Computed values

Compound  Space group  Theory  B0 [GPa]
TiAu8  I4/mmm, #139  SevenNet-0 (machine-learned potential)  141
Sc2MnFeCGe2  Cm, #8  PET-OMat-S (machine-learned potential)  125
Mg4ZnCdO6  Pm, #6  DFT (PBEsol)  160
Al2Mo4W  R3m, #160  EAM (force field)  182
ZrPd2Au  I4/mmm, #139  EAM (force field)  155
YInCu2Sn2S6  C2, #5  MACE-MPA-0 (machine-learned potential)  30
MgLa12In3  P4/mmm, #123  PET-OMat-S (machine-learned potential)  34
LiSrMgSiN3  C2/m  DFT (PBEsol)  104
Sb3Te2Se2  C2/m, #12  DFT-LDA  38
SrRu2O6  P63/mcm, #193  r2SCAN meta-GGA  104
InGa2Al3P6  C2, #5  PET-OMAD-S (machine-learned potential)  78
TaVCo10Cu4  Cmmm, #65  PET-OMat-S (machine-learned potential)  174